compound  symmetry  method  theoretical least direct gap by G0W0 with spin-orbit coupling [eV]  theoretical excess of the least direct gap over the band gap by G0W0 with spin-orbit coupling [eV]
K2PbSnBr2Cl4  P2_1/c, monoclinic  G0W0 from r2SCAN (with r2SCAN's spin-orbit coupling added)  2.60  0.00
PbSb2O6-type strontium metaantimonate  -  G0W0 from r2SCAN (with r2SCAN's spin-orbit coupling added)  5.95  0.26